Formula; System; Functional; Remark; Electron energy at the ionization cross section maximum [eV]
gaseous SiF2(NEt2); name: (diethylamido)difluorosilicon; binary-encounter-Bethe (BEB) theory on G0W0 levels//ωB97X-D3(BJ); not checked against measurements; 82
gaseous Al(NCO); name: (isocyanato)aluminium; binary-encounter-Bethe (BEB) theory on G0W0 levels//ωB97X-D3(BJ); not checked against measurements; 72
gaseous ZnH(OtBu); name: (tert-butoxo)hydridozinc; binary-encounter-Bethe (BEB) theory on G0W0 levels//ωB97X-D3(BJ); not checked against measurements; 82
gaseous GeMe3Cl; name: chlorotrimethylgermane; binary-encounter-Bethe (BEB) theory on G0W0 levels//ωB97X-D3(BJ); not checked against measurements; 68